Simulation summary

crystal & symmetry & method & remark & density of states N(E) averaged over approximately E_F ± 0.2 eV [states/eV per atom] \\
\hline
TiPtNiZn & I-4m2 & GGA-PBEsol & doubtful: the average over energy may be far from the value at the Fermi level itself, and can even change the other way & 0.645 \\